chlorine substituting for oxygen in amorphous InGaZnO4 (O position with first-shell Ga at 1.89, 1.89 Å and In at 2.20 Å in the undefected host, EF at the CB minimum, (1/2)Cl2 and (1/2)O2 as energy references) was studied in r2SCAN (remark: a learned potential made the glass; not checked against measurements; one site in one model), where its charged-state formation energy (q = +1) equals 2.03 eV and its charged-state formation energy (q = -1) equals 3.88 eV. acetone adsorbed on α-quartz SiO2(0001) with 9.7 geminal silanols per nm² (0.70 intact molecules per nm²) was studied in r2SCAN+rVV10 (remark: this method missed its lab check), where its ΔE_ads (negative means binding) equals -0.59 eV.